Formula  System  Functional  Remark  Intrinsic E_c from the steepest slope of the path (forward) [MV/cm]  Ideal coercive field from the steepest point of the switching energy profile, backward [MV/cm]
Dy-doped wurtzite GaN with Dy on 25% of cation sites  stress-free, single Ga36Dy12N48 special quasirandom structure, collective polarization reversal through the hexagonal-BN-like intermediate  GGA-PBEsol  the same calculation in r2SCAN+rVV10 missed its lab check; real films switch at far lower fields  26.5  25.0
polar orthorhombic ZrO2 with Ce substituting for 12.5% of the cations  zero stress, single Zr28Ce4O64 SQS cell, homogeneous polarization switching with polar and spacer layers interchanged  GGA-PBEsol  the same calculation in r2SCAN+rVV10 missed its lab check; real films switch at far lower fields  6.6  5.8
polar orthorhombic (Pca21) ZrO2 with Al on 6.25% of the cation sites and compensating vacancies on 1.56% of the O sites  (001) film at -1% biaxial strain, one quasi-random Zr30Al2O63 cell, uniform polarization reversal with oxygen crossing the cation planes, through Pbcm  GGA-PBEsol  the same calculation in r2SCAN+rVV10 missed its lab check; real films switch at far lower fields  16.2  12.1
La-doped wurtzite AlN with La on 8.33% of cation sites  Al44La4N48 SQS (one configuration), (0001) film strained biaxially by +3%, homogeneous +P to -P or reverse switching through the layered hexagonal structure  DFT-LDA  the same calculation in r2SCAN+rVV10 missed its lab check; real films switch at far lower fields  22.4  21.7
polar orthorhombic Hf0.5Zr0.5O2 (No. 29) with 3.12% of the anions replaced by N and 1.56% of the O sites vacant to balance charge  zero stress, single Hf16Zr16O61N2 SQS cell, homogeneous polarization switching with polar and spacer layers interchanged  GGA-PBEsol  the same calculation in r2SCAN+rVV10 missed its lab check; real films switch at far lower fields  12.5  8.6
Pca2₁ HfO2 with La on 3.12% and Nb on 3.12% of the cation sites  no applied stress, one quasirandom Hf30LaNbO64 supercell, single-domain homogeneous reversal, Pbcm-mediated, O crossing from one side of the cation planes to the other  GGA-PBEsol  the same calculation in r2SCAN+rVV10 missed its lab check; real films switch at far lower fields  18.4  19.2
polar orthorhombic (Pca21) ZrO2 with Gd on 6.25% of the cation sites and compensating vacancies on 1.56% of the O sites  (111) film at +1% biaxial strain, one quasi-random Zr30Gd2O63 cell, uniform polarization reversal with oxygen crossing the cation planes, through Pbcm  r2SCAN+rVV10  this method missed its lab check; real films switch at far lower fields  15.6  14.7
wurtzite AlN with Ca on 4.17% of the cation sites and Ti on 4.17% of the cation sites  stress-free, one quasi-random Al44Ca2Ti2N48 cell, uniform polarization reversal through the layered hexagonal structure  GGA-PBEsol  the same calculation in r2SCAN+rVV10 missed its lab check; real films switch at far lower fields  23.5  23.4